1. CdSb₄Sn₂Zn (space group Fmm2, no. 42): PBE energy relative to the I-4 order 6.593 meV/atom